Calculated properties

According to LAK with a full core hole on r2SCAN geometries, an O atom (neighbours Ga at 1.81 Å (which has 4 O), Zn at 1.89 Å (4 O), Zn at 1.94 Å (4 O)) in amorphous In-Ga-Zn oxide (In:Ga:Zn = 5:1:6) (defect-free, quenched sample 6, 1 eV broadening, energy scale calibrated to ZnO's measured peak) (remark: not checked against measurements; a learned potential made the glass) has an absolute height of the 1st of 4 peaks in the oxygen K-edge absorption spectrum of 0.82 Mb, a σ_abs at O K-edge peak 2 of 4 of 1.05 Mb, a σ_peak (O K-edge XAS, peak 3 of 4) of 0.43 Mb and an absolute height of the 4th of 4 oxygen K-edge XAS peaks of 0.40 Mb.
At the HSE06 on r2SCAN geometries level, an In atom (bonded to 6 O; 3.74 Å from the defect) at an O vacancy holding one H (charge -1; as H on metal; the missing O was bonded to 2 In and 2 Zn; nearest metals Zn at 1.9 Å, In at 2.1 Å, In at 2.3 Å, Zn at 2.7 Å and Zn at 3.2 Å) in amorphous In-Zn-O with In:Zn = 1:2 (remark: such values missed their lab check, which had only other elements; a learned potential made the glass; it may ionize in a larger cell; metals trap two of the electrons, and in HSE06 such forms are almost never as stable as charge +1) shows a quadrupole coupling constant C_Q of ¹¹⁵In of 239 MHz.
According to RPBE//rev-vdW-DF2, the reaction Ni(dmap)2* → Ni(dmap)* + dmap* on Ni/Si-terminated NiSi(111) (dmap: 1-dimethylamino-2-propoxide) has a transition-state energy relative to the adsorbed reactant of 0.17 eV and a transition-state energy referenced to the vapor-phase reactant of -2.55 eV.
At the rev-vdW-DF2 level, Ir(acac)(CO)2* → Ir(CO)2* + acac* on Ir(111) with 5.6 CO nm⁻² preadsorbed (1.61 nm² cell, acac: acetylacetonate) (remark: this method missed its lab check on clean surfaces' barriers; DFT didn't follow the whole path) shows a transition-state energy relative to the adsorbed reactant of 1.02 eV and a transition-state energy referenced to the vapor-phase reactant of -1.08 eV.
According to DFT (r2SCAN), silicon carbide(0001) surface (space group P6_3mc) (wurtzite structure, 20.2 Å slab, relaxed in the 1×1 cell, cut between atomic planes 1.90 Å apart, with Si outermost on one side and C on the other, on the side cut with C outermost, for the Si atom 0.43 Å below the outermost atom) (remark: may depend on the slab's thickness) has an outward relaxation relative to the bulk-terminated position of 0.04 angstrom, an in-plane displacement from the bulk position of 0.00 angstrom, a partial charge from Bader analysis of 2.80 e, a closest Si-C contact of 1.826 angstrom and an atomic moment μat of 0.04 μB.
At the hybrid DFT (HSE06) level, interstitial O near the interface of amorphous HfO2 on amorphous SiO2 (1.0 Å into the amorphous HfO2 from interface 2, bonded to 2 Hf + 1 O at charge +2, bonded to 2 Hf + 1 Si at charge -2) (remark: one site in one model; a metastable level; the glass itself may hold the carrier; the defect moves or rebonds away from this site; this method missed its lab check) shows a +1/0 trap level above the valence band edge of amorphous HfO2 of 0.52 eV, a (+1/0) charge transition level below the CBM of amorphous HfO2 of 5.04 eV, a +1/0 trap level above the valence band edge of amorphous SiO2 of 1.00 eV and a (+1/0) charge transition level below the CBM of amorphous SiO2 of 6.47 eV.
According to DFT (r2SCAN), the polar orthorhombic Pca21 phase of HfO2 with selenium on 1.56% of the anion sites (stress-free, Hf32O63Se cell, lowest unconstrained path found for polarization reversal in 32 formula units) (remark: not checked against measurements) has a transition-state energy for polarization switching, relative to the initial polar state of 45.1 meV per formula unit.
At the r2SCAN+rVV10 level, a substrate-free ZrO2 film 6 cation layers thick, cut parallel to the (-111) plane of the monoclinic P21/c crystal (bare, doped with 2 In for Zr and 1 O vacancy per 44 Å² cell, dopants in the middle layers) (remark: not checked against measurements) shows a solution energy per In, taking up bixbyite In2O3 and giving off monoclinic ZrO2 of 1.045 eV per In and an absolute value of the change in the vacuum potential jump on dopant incorporation of 0.12 eV.
At the optB88-vdW//rev-vdW-DF2 level, the reaction Ti(CH3)2Cp2* → Ti(cyclo[CCHCHCHCH])(CH3)2(Cp)* + H* on Si-terminated C54-TiSi2(111) precovered with 5.5 I per nm² (1.82 nm² cell) (remark: the same calculation in rev-vdW-DF2 missed its lab check on clean surfaces' barriers; the surface itself rearranges; the layer rearranges into a higher form than its reference, and a lower one may exist; the clean surface was searched harder than the layer) shows a change in apparent activation energy relative to the clean surface, both measured from the gas phase of 0.54 eV.
According to r2SCAN ΔSCF on r2SCAN+rVV10 geometries, an O atom (in C8H19N2OW; bonded to H and W; accepting an H bond from O) of the adsorbed product of the step O-W(NtBu)2(NMe2)* + H2O → O-W(NtBu)2(OH)* + HNMe2 (earlier: W(NtBu)2(NMe2)2 binds at O-H and loses NMe2 as HNMe2) on non-crystalline InGaZnO4 carrying 6.9 OH per nm² of surface (coverage 0.86 per nm²) (remark: its lab check passed, but had no case like this; one small patch, and a learned potential made the glass; the surface is metastable, as it has a lower form; the product may have lower forms) has a BE(O 1s) relative to E_vac of the surface prior to adsorption (single-line experimental calibration) of 536.57 eV, an O 1s core-level shift with respect to the substrate line of 2.02 eV, an O 1s CLS in the initial-state approximation, relative to the substrate peak of 0.97 eV and a ΔBE_final(O 1s) vs. substrate peak of 1.05 eV.
At the r2SCAN+rVV10//rev-vdW-DF2 level, the elementary step NbBr5* → NbBr4* + Br* on NbSi2(10-12) (Si termination) with N(CH3)2 pre-adsorbed at 3.3 per nm² (1.53 nm² cell) (remark: the same calculation in rev-vdW-DF2 missed its lab check on clean surfaces' barriers; the saddle has no imaginary mode on a rigid slab; the search may have missed a lower arrangement of the layer) shows a transition-state energy referenced to the vapor-phase reactant of -2.60 eV and a change in apparent activation energy relative to the clean surface, both measured from the gas phase of 0.26 eV.
At the PBEsol ΔSCF on HSE06 geometries level, an O atom (bonded to 1 B at 1.33 Å and 1 Si at 1.66 Å with an angle of 136°; bonded to the added B; 0.2 Å into the Si0.75Ge0.25 from the Si0.75Ge0.25/SiO2 interface at the channel's lower face) at a Si dangling bond (backed by two Ge and one O) with B in place of the Si (charge 0; 0.9 Å into the Si0.75Ge0.25 from the Si0.75Ge0.25/SiO2 interface at the channel's lower face) in a stack of HfO2/SiO2 gate stack on Si0.75Ge0.25(001) biaxially strained to Si (remark: atoms' shifts narrowly missed their lab check; one small model of the interface; the alloy is an ordered stand-in) shows an O 1s chemical shift relative to the same atom in the absence of the defect of 0.51 eV, an O 1s initial-state shift referenced to the same atom without the defect of 0.62 eV and a final-state relaxation contribution to the O 1s BE shift vs. the same atom with no defect of -0.11 eV.
At the DFT (PBEsol) level, Mn_2 on unpassivated Si(100) p(2×2) (buckled-dimer reconstruction) (lowest form found, unreacted with the surface) (remark: the same calculation in r2SCAN+rVV10 missed its lab check) shows an average energy per atom needed to remove all atoms of the cluster from the surface to vacuum as free atoms of 3.44 eV.
According to hybrid DFT (HSE06), a technetium-on-zirconium substitution in baddeleyite (zirconia) (charge 0, spin 3/2, about C1 symmetry, nucleus: Zr with 7 O at 2.05 to 2.26 Å, 3.19 Å from the atom with the most spin) (remark: not checked against measurements) has a quadrupole interaction constant eQV_zz/h for zirconium-91 of -20.0 MHz and a nuclear quadrupole coupling asymmetry η of 0.37.
At the r2SCAN on r2SCAN+rVV10 geometries level, a free-standing wurtzite (P6_3mc) GaN(10-10) slab with 6 cation layers (2×1 cell, bare, doped with 1 Y for Ga per 33 Å² cell, dopants in the second cation layer) (remark: not checked against measurements) shows a solution energy (taking up rock-salt YN and giving off wurtzite GaN) of 1.214 eV per Y and a doping-induced change in the vacuum level difference (dopant-side surface minus opposite surface) of -0.56 eV.
At the hybrid DFT (HSE06) level, C on O's site next to Zr on Hf's site in monoclinic HfO2 (space group P21/c) (charge +3, spin 1/2, on the O site with 3 Hf at a mean 2.08 Å, about C1 symmetry, nucleus: Hf with 7 O at 2.07 to 2.20 Å, 2.91 Å from the atom with the most spin) (remark: the isotropic part lacks core polarization) shows a ¹⁷⁷Hf principal hyperfine coupling constant (smallest in magnitude) of 13.1 MHz, a principal component of A(¹⁷⁷Hf) with the second-largest magnitude of 13.2 MHz and a largest-magnitude principal value of the ¹⁷⁷Hf hyperfine tensor of 18.4 MHz.
According to PBEsol on r2SCAN geometries, vacancy-mediated migration of magnesium in Ru2Al3 (space group I4/mmm) (on Al's site, paired with a vacancy of Al) (remark: the same calculation in r2SCAN missed its lab check; an upper bound) has an Ea for diffusion at constant cv of 0.90 eV.
At the DFT (r2SCAN) level, an O atom (bonded to 1 In and 3 Ga; 3.07 Å from the defect) at an O vacancy holding one H (charge +1; as H on metal; the missing O was bonded to 1 In, 1 Ga and 1 Zn; nearest metals Ga at 1.9 Å, In at 2.1 Å, Zn at 2.2 Å, Ga at 3.5 Å and Zn at 3.6 Å) in amorphous 1:4:1 indium-gallium-zinc oxide (remark: such values missed their lab check; a learned potential made the glass) shows a C_Q(¹⁷O) of 2.89 MHz and an asymmetry parameter of the nuclear quadrupole interaction of 0.26.
At the DFT (PBEsol) level, O-deficient orthorhombic Pca2_1 HfO2 with uncompensated vacancies on 3.12% of the O sites (clamped to the polar phase's (001) plane at -2% biaxial strain, in its own lowest orientation, Hf32O62 cell) (remark: not checked against measurements) shows an energy relative to the polar o-phase (Pca2_1) film of -19.3 meV per formula unit.
At the PBEsol on rescaled r2SCAN geometries level, a free-standing (110) slab, 0.36 nm thick, of Al2Sc (space group Fd-3m) (3 atomic layers, both faces Al-terminated, 300 K, current along [1-10]) (remark: not checked against measurements) shows a ballistic-limit G/W of 4.59 G₀/nm, a ballistic conductance normalised to cross-sectional area of 1.00 ×10¹⁵ S/m², a ballistic G/A as a fraction of the bulk value of 1.84, a σ/σ_bulk (same constant τ) of 1.78 and a percentage of ballistic conductance carried by majority-spin electrons of 49 %.
According to DFT (r2SCAN), an O atom (bonded to 1 In and 3 Ga at 1.95 to 2.24 Å) in amorphous In-Ga-O with In:Ga = 1:2 (defect-free, quenched sample 6) (remark: such values missed their lab check; a learned potential made the glass) has a C_Q(¹⁷O) of -2.40 MHz and an asymmetry parameter of the nuclear quadrupole interaction of 0.22.
According to hybrid DFT (HSE06), a beryllium-on-gallium substitution complexed with a calcium-on-gallium substitution in α-gallium nitride (net spin 0 μB at charge 0 and 1 μB at charge -1) (remark: one vibration describes it poorly; such values missed their lab check) has an energy of the effective phonon mode at charge 0, 1D configuration coordinate for the 0/-1 transition of 56 meV and an energy of the effective phonon mode at charge -1, 1D configuration coordinate for the 0/-1 transition of 56 meV.
At the PBEsol on HSE06 geometries level, interstitial O (charge -2; 6.5 Å into the amorphous InGa3Zn2O8 from the interface; nearest its centre are O at 0.0 Å, Ga at 1.9 Å and Zn at 2.0 Å) in a stack of amorphous Al2O3 on amorphous InGa3Zn2O8 (remark: atoms' shifts narrowly missed their lab check; one small model of the interface; includes a wider rearrangement of the stack; atoms move off their sites) shows an initial-state O 1s binding-energy shift caused by the defect (one atom 3.0 Å from the defect's centre, the 4th highest in value of 4 sorts there) of -1.21 eV, a defect-induced O 1s core-level binding energy shift (initial-state approximation, single atom at 3.0 Å from the defect centre, 3rd highest in value of 4 groups there) of -0.61 eV, an initial-state O 1s BE shift due to the defect for the atom with the 2nd highest of 4 distinct values 3.0 Å from its center of -0.49 eV, a defect-induced O 1s core-level binding energy shift (initial-state approximation, single atom at 3.0 Å from the defect centre, highest-valued of 4 groups there) of -0.31 eV, an initial-state contribution to the defect-induced O 1s binding-energy shift of an atom 3.1 Å from the defect's center of -0.71 eV and an initial-state contribution to the defect-induced O 1s binding-energy shift of an atom 3.3 Å from the defect's center of -0.30 eV.
According to CCSD(T)//ωB97X-D3(BJ), the gas-phase ion-pair formation e⁻ + SeMe(NiPr2) → Se(NiPr2)⁺ + CH3⁻ + e⁻ (remark: not checked against measurements) has a thermochemical threshold Eth(0 K) of 9.28 eV.